{"compound": "CdMnMg2SeTe3", "space_group": "Pm, monoclinic", "method": "PBEsol+DMFT", "remark": "not the ground state", "largest persistent d-electron local moment in the paramagnet [μ_B]": 4.835, "largest instantaneous d-shell magnetic moment [μ_B]": 4.852}